DFT results

Calculations on ordered NiBr0.5Cl1.5 (P-1, no. 2) (P-1 atomic arrangement with 43% mixed pairs) with rVV10 (remark: doubtful: it relaxed to a cell whose proportions differ from the given one's by over 8%) yield a calculated band gap of 0.00 eV. Calculations on SnAg3 (Fm-3m, no. 225) with HSE yield a density of states within about 0.2 eV of the Fermi energy of 0.183 states/eV per atom and an average Fermi velocity of 14.75 10⁵ m/s. Calculations on Zr6CuZn (Pm-3) with PET-OMat-S (machine-learned potential) yield a VRH shear modulus G of 42.81 GPa, a VRH Young's modulus of 111.5 GPa, a second-order elastic constant C11 of 192.0 GPa, a second-order elastic constant C12 of 44.53 GPa, a second-order elastic constant C44 of 29.26 GPa and a νH of 0.302. With r²SCAN, we obtain for PtMo5Nb6 (Immm, no. 71) a V/N of 16.7 Å³/atom. With r²SCAN, we obtain for PbSrCu2Lu2S6 (Amm2, no. 38) (+1.5% axial strain in the [100] direction) an electron band mass of 0.64 m_0. With HSE, we obtain for Ga4TaZr (P6/mmm, no. 191) (constrained to the ZrScGa4 lattice) a calculated band gap of 0.00 eV. With AM05, we obtain for spinel Ni2GeO4 (external pressure of 2.5 GPa) a maximum local spin moment of 1.537 μ_B. In experiments on Ni2GeO4 (spinel, Fd-3m) at ambient pressure, the ordered moment is 2.2 μB (for Ni, neutron diffraction). Calculations on ordered Mg0.5Cd0.5S (Pmn21, no. 31) with PET-OMat-S (machine-learned potential) yield an energy relative to the Pmc21 ordering of 1.016 meV per atom.